Simulation summary

With r2SCAN, we obtain for Cu<sub>4</sub>ZnFeGe<sub>2</sub>S<sub>8</sub> (Amm2) (at T = 600 K) a median free path of the heat carriers of 68 nm, a median group velocity of heat-carrying phonons of 2.7 km/s and a median lifetime of heat-carrying phonons of 25 ps.

Calculations on ordered Mg<sub>0.5</sub>Cd<sub>0.5</sub>GeAs<sub>2</sub> (I-4) (at T = 300 K) with r2SCAN+rVV10 yield a median free path of the heat carriers of 210 nm, a median group velocity of heat-carrying phonons of 2.2 km/s and a median lifetime of heat-carrying phonons of 78 ps.

With r2SCAN+rVV10, we obtain for Ba<sub>3</sub>GeS<sub>5</sub> (Pnma) (at T = 300 K) a median free path of the heat carriers of 24 nm, a median group velocity of heat-carrying phonons of 2.0 km/s and a median lifetime of heat-carrying phonons of 11 ps.

With r2SCAN, we obtain for the barium calcium iron nitride BaCaFeN<sub>2</sub> (C2/m) (at T = 300 K) a median free path of the heat carriers of 61 nm, a median group velocity of heat-carrying phonons of 2.3 km/s and a median lifetime of heat-carrying phonons of 23 ps.

Calculations on the calcium copper cobalt nitride Ca<sub>2</sub>CuCoN<sub>2</sub> (Pmmm) (at T = 600 K) with r2SCAN yield a median free path of the heat carriers of 9.4 nm, a median group velocity of heat-carrying phonons of 3.6 km/s and a median lifetime of heat-carrying phonons of 2.8 ps.

Calculations on BaCa2Sb2 (P-3m1) (at 300 K) with r2SCAN+rVV10 yield a median free path of the heat carriers of 35 nm, a median group velocity of heat-carrying phonons of 1.8 km/s and a median lifetime of heat-carrying phonons of 17 ps.

Calculations on SrAl2As2 (R-3m) (at 300 K) with r2SCAN+rVV10 yield a median free path of the heat carriers of 41 nm, a median group velocity of heat-carrying phonons of 2.5 km/s and a median lifetime of heat-carrying phonons of 17 ps.

Calculations on Ba4ZrN4 (P-1) (at 300 K) with r2SCAN yield a median free path of the heat carriers of 5.8 nm, a median group velocity of heat-carrying phonons of 1.9 km/s and a median lifetime of heat-carrying phonons of 3.5 ps.